Computed values

1. wurtzite gallium nitride [P63mc, hexagonal], Fe incorporated on the Ga sublattice paired with a H interstitial, charge +1, spin 5/2, about C3v symmetry, nucleus: Ga with 4 N at 1.93 to 2.08 Å, 4.29 Å from the atom with the most spin: DD-PBE0 on HSE06 geometries (remark: the isotropic part lacks core polarization) ⁶⁹Ga isotropic hyperfine coupling 12.7 MHz, ⁶⁹Ga anisotropic hyperfine parameter b (A∥ = a + 2b) 2.24 MHz